First-principles data

rev-vdW-DF2 predicts that bond cleavage in adsorbed CH3CH2CH2CH3 yielding CH3CH2CH2CH2* + H* on the Mo/Si termination of tetragonal MoSi2(110) has a C-H bond length in the transition state (breaking bond) of 1.74 Å, an abs(ν_imag) at the TS, rigid slab of 656 cm-1, a Q_ads^TS (Bader, net) of -0.50 e and a ZPE correction to E_a,fwd of -0.12 eV.
rev-vdW-DF2 predicts that the reaction (EtCp)* + O* → cyclo[C(CH2CH2)CHCHCHCH]* + OH* on Ru(10-11) has a C-H bond length in the transition state (breaking bond) of 1.50 Å, a forming H-O bond distance at the TS of 1.34 Å, an abs(ν_imag) at the TS, rigid slab of 1529 cm-1, a Q_ads^TS (Bader, net) of -1.31 e and a ZPE correction to E_a,fwd of -0.16 eV.
rev-vdW-DF2 gives the reaction CH2CH(C)O* + O* → CHCH(C)O* + OH* on Rh(211) a C-H bond length in the transition state (breaking bond) of 1.37 Å, a forming H-O bond distance at the TS of 1.36 Å, an abs(ν_imag) at the TS, rigid slab of 1508 cm-1, a Q_ads^TS (Bader, net) of -1.43 e and a ZPE correction to E_a,fwd of -0.21 eV.
rev-vdW-DF2 predicts that the reaction CH3C(CH)CH2* → CH3C(CH)CH* + H* on Al/Ni-terminated NiAl(110) has a C-H bond length in the transition state (breaking bond) of 1.83 Å, an abs(ν_imag) at the TS, rigid slab of 687 cm-1, a Q_ads^TS (Bader, net) of -1.62 e and a ZPE correction to E_a,fwd of -0.13 eV.
rev-vdW-DF2 predicts that the reaction tmeda* → CH3N(CH3)CH2CHN(CH3)CH3* + H* on Al/Co-terminated CoAl(110) (tmeda: tetramethylethylenediamine) (remark: the barrier may be too low, as DFT didn't follow the whole path) has a C-H bond length in the transition state (breaking bond) of 1.69 Å, an abs(ν_imag) at the TS, rigid slab of 515 cm-1, a Q_ads^TS (Bader, net) of -0.26 e and a ZPE correction to E_a,fwd of -0.18 eV.
rev-vdW-DF2 predicts that the reaction Mo(EtCp)* + O* → Mo(cyclo[C(CHCH3)CHCHCHCH])* + OH* on Mo(110) (remark: the barrier may be too low, as DFT didn't follow the whole path) has a C-H bond length in the transition state (breaking bond) of 1.60 Å, a forming H-O bond distance at the TS of 1.10 Å, an abs(ν_imag) at the TS, rigid slab of 332 cm-1, a Q_ads^TS (Bader, net) of -1.52 e and a ZPE correction to E_a,fwd of -0.08 eV.
rev-vdW-DF2 gives the elementary step C2H2* → CHC* + H* on NiSi(111) (Ni/Si termination, Si precoverage 13.0 nm⁻²) (cell cross-section 1.16 nm^2) a C-H bond length in the transition state (breaking bond) of 1.94 Å, an abs(ν_imag) at the TS, rigid slab of 777 cm-1, a Q_ads^TS (Bader, net) of -3.04 e and a ZPE correction to E_a,fwd of -0.18 eV.
rev-vdW-DF2 gives the reaction CH3C(O)N* + O* → CH2C(O)N* + OH* on the Cu(111) surface a C-H bond length in the transition state (breaking bond) of 1.55 Å, a forming H-O bond distance at the TS of 1.12 Å, an abs(ν_imag) at the TS, rigid slab of 741 cm-1, a Q_ads^TS (Bader, net) of -1.81 e and a ZPE correction to E_a,fwd of -0.17 eV.
rev-vdW-DF2 gives the reaction CH3C(CH)NC* + O* → CH3C(C)NC* + OH* on the Ni(111) surface a C-H bond length in the transition state (breaking bond) of 1.45 Å, a forming H-O bond distance at the TS of 1.28 Å, an abs(ν_imag) at the TS, rigid slab of 1681 cm-1, a Q_ads^TS (Bader, net) of -1.42 e and a ZPE correction to E_a,fwd of -0.14 eV.
rev-vdW-DF2 predicts that cyclo[CCHCHCHCH]* → cyclo[CCCHCHCH]* + H* on Co/Si-terminated CoSi(100) has a C-H bond length in the transition state (breaking bond) of 1.80 Å, an abs(ν_imag) at the TS, rigid slab of 542 cm-1, a Q_ads^TS (Bader, net) of -1.73 e and a ZPE correction to E_a,fwd of -0.20 eV.
rev-vdW-DF2 predicts that the reaction Sc(CH3CH(CH2)CH3)Cl2* → Sc(CH3C(CH2)CH3)Cl2* + H* on Al/Sc-terminated Al3Sc(111) (remark: the barrier may be too low, as DFT didn't follow the whole path) has a C-H bond length in the transition state (breaking bond) of 1.68 Å, an abs(ν_imag) at the TS, rigid slab of 625 cm-1, a Q_ads^TS (Bader, net) of -0.64 e and a ZPE correction to E_a,fwd of -0.15 eV.
rev-vdW-DF2 gives *CHCH(O)CHC → *CCHCH(C)O + *H over Ir(111) a C-H bond length in the transition state (breaking bond) of 1.44 Å, an abs(ν_imag) at the TS, rigid slab of 726 cm-1, a Q_ads^TS (Bader, net) of -0.95 e and a ZPE correction to E_a,fwd of -0.14 eV.
rev-vdW-DF2 gives the reaction CH3CH(CH3)NCHC* → CH3C(CH3)NCHC* + H* on Si-terminated NiSi2(111) a C-H bond length in the transition state (breaking bond) of 1.78 Å, an abs(ν_imag) at the TS, rigid slab of 628 cm-1, a Q_ads^TS (Bader, net) of -1.82 e and a ZPE correction to E_a,fwd of -0.19 eV.
rev-vdW-DF2 gives *CH3 → *CH2 + *H over W(110) a C-H bond length in the transition state (breaking bond) of 1.69 Å, an abs(ν_imag) at the TS, rigid slab of 844 cm-1, a Q_ads^TS (Bader, net) of -0.81 e and a ZPE correction to E_a,fwd of -0.15 eV.
rev-vdW-DF2 predicts that *CH3CH(CH)OH → *CH3CH(C)OH + *H over Co(0001) has a C-H bond length in the transition state (breaking bond) of 1.55 Å, an abs(ν_imag) at the TS, rigid slab of 668 cm-1, a Q_ads^TS (Bader, net) of -0.49 e and a ZPE correction to E_a,fwd of -0.11 eV.
rev-vdW-DF2 gives CH3NC_ads → CH2NC_ads + H_ads on silicon-terminated Mo5Si3(110) a C-H bond length in the transition state (breaking bond) of 1.66 Å, an abs(ν_imag) at the TS, rigid slab of 755 cm-1, a Q_ads^TS (Bader, net) of -0.85 e and a ZPE correction to E_a,fwd of -0.18 eV.
rev-vdW-DF2 gives the reaction CH2C* → CHC* + H* on Pt(111) a C-H bond length in the transition state (breaking bond) of 1.70 Å, an abs(ν_imag) at the TS, rigid slab of 876 cm-1, a Q_ads^TS (Bader, net) of -0.17 e and a ZPE correction to E_a,fwd of -0.21 eV.
rev-vdW-DF2 gives the CH3CC* → CH2CC* + H* step on the Si-terminated IrSi(011) slab (axes b < a < c) a C-H bond length in the transition state (breaking bond) of 1.65 Å, an abs(ν_imag) at the TS, rigid slab of 689 cm-1, a Q_ads^TS (Bader, net) of -0.87 e and a ZPE correction to E_a,fwd of -0.19 eV.
rev-vdW-DF2 gives dissociation of adsorbed CH3C into CH2C* and H* on Si-terminated t-WSi2(112) (tetragonal) a C-H bond length in the transition state (breaking bond) of 1.65 Å, an abs(ν_imag) at the TS, rigid slab of 1146 cm-1, a Q_ads^TS (Bader, net) of -1.78 e and a ZPE correction to E_a,fwd of -0.18 eV.
rev-vdW-DF2 predicts that CH2CNCH_ads → CH2CNC_ads + H_ads on aluminum-terminated RuAl(100) (remark: the program warned about an electronic state; the barrier may be far too high, as the path may not begin at the reactant's lowest pose) has a C-H bond length in the transition state (breaking bond) of 1.76 Å, an abs(ν_imag) at the TS, rigid slab of 592 cm-1, a Q_ads^TS (Bader, net) of -1.83 e and a ZPE correction to E_a,fwd of -0.16 eV.
rev-vdW-DF2 predicts that the elementary step CH3* + * → CH2* + H* on θ-CuAl2(001) with Al termination has a C-H bond length in the transition state (breaking bond) of 1.74 Å, an abs(ν_imag) at the TS, rigid slab of 1087 cm-1, a Q_ads^TS (Bader, net) of -1.42 e and a ZPE correction to E_a,fwd of -0.16 eV.
rev-vdW-DF2 predicts that CHC_ad → C2_ad + H_ad on TiSi2(021) (C49 phase, Si termination, axes b > c > a) has a C-H bond length in the transition state (breaking bond) of 1.50 Å, an abs(ν_imag) at the TS, rigid slab of 1063 cm-1, a Q_ads^TS (Bader, net) of -2.15 e and a ZPE correction to E_a,fwd of -0.15 eV.
rev-vdW-DF2 predicts that the reaction CH3C(CH2)CH3* → CH3C(CH2)CH2* + H* on Ru/Si-terminated CsCl-type RuSi(110) has a C-H bond length in the transition state (breaking bond) of 1.66 Å, an abs(ν_imag) at the TS, rigid slab of 794 cm-1, a Q_ads^TS (Bader, net) of -0.21 e and a ZPE correction to E_a,fwd of -0.13 eV.
rev-vdW-DF2 predicts that the surface reaction CH3NHCH* → CH3NHC* + H* on the Si-terminated MnP-type RhSi(011) surface (axes b < a < c) has a C-H bond length in the transition state (breaking bond) of 1.51 Å, an abs(ν_imag) at the TS, rigid slab of 968 cm-1, a Q_ads^TS (Bader, net) of -0.46 e and a ZPE correction to E_a,fwd of -0.18 eV.